Calculated properties

surface reaction AlH(hfac)(ads) → AlH(ads) + hfac(ads) on Ir(111), hfac: hexafluoroacetylacetonate; harmonic transition-state theory on RPBE//rev-vdW-DF2 (remark: a bond is so stretched that an adsorbate may be little more than its pieces); log10(kf/s⁻¹) at 200 °C: -5.8; log10(kf/s⁻¹) at 300 °C: -2.5; log10(kf/s⁻¹) at 400 °C: -0.3